Calculated properties

With DFT (r2SCAN), we obtain for MgCu2GeTe4 (space group I-42m, no. 121) a lattice constant a of 6.167 Å and a lattice constant c of 11.96 Å.

Calculations on Hg2PoTe (space group P4/mmm, no. 123) with DFT-PBEsol yield a density of states within about 0.4 eV of the Fermi level of 0.525 states/eV per atom and an energy of mixing from HgPo and HgTe in the Fm-3m structure of 6.460 meV/atom.

Calculations on Ti5Mn4Fe (space group P4/mmm) with DFT-PBEsol yield a volume of 12.7 Å³ per atom.

Calculations on the (101) surface of Ti4TaCo5 (space group P4/mmm) (11.4 Å film) with BEEF-vdW (remark: doubtful: it includes the strain energy of another functional's geometry) yield a surface energy of 2.54 J/m².